Simulation summary

4H-SiC, arsenic–vacancy complex (As_Si–V_C), 4H polytype, charge +2, spin 1/2, on the hexagonal site of C and the hexagonal site of Si, about C3v symmetry, nucleus: C with 4 Si at 1.88 to 1.89 Å, 4.78 Å from the atom with the most spin, mean of 3 alike
functional: hybrid DFT (HSE06)
principal ¹³C hyperfine value (smallest in size): 4.88 MHz
principal ¹³C hyperfine value (middle in size): 4.89 MHz
principal ¹³C hyperfine value (largest in size): 8.20 MHz
core-polarization part of the isotropic ¹³C hyperfine coupling: -1.02 MHz